Hg2Be3Se5 [R3m] | r²SCAN | formation energy per atom: -0.53 eV per atom
intermetallic ZnIn$_{8}$ [#139] | SevenNet-l3i5 (machine-learned potential) | formation energy per atom: 0.03 eV per atom
Ti2Co3Zn [R-3m] | BEEF-vdW | formation energy per atom: -0.18 eV per atom
intermetallic Ni$_{3}$Pd$_{3}$Ga$_{2}$ [#47] | LDA (remark: doubtful: it includes the strain energy of another functional's geometry) | formation energy per atom: -0.37 eV per atom
intermetallic RuNi$_{2}$Cu$_{5}$ [#12] | MACE-MPA-0 (machine-learned potential) | formation energy per atom: 0.12 eV per atom
strontium zirconium titanium oxide Sr$_{3}$ZrTi$_{2}$O$_{9}$ [#164] | SevenNet-l3i5 (machine-learned potential) | formation energy per atom: -3.16 eV per atom
magnesium mercury zinc selenide Mg$_{2}$HgZn$_{2}$Se$_{5}$ [#160] | SevenNet-l3i5 (machine-learned potential) | formation energy per atom: -0.81 eV per atom
iron copper silicide FeCuSi [#63] | SevenNet-l3i5 (machine-learned potential) | formation energy per atom: -0.05 eV per atom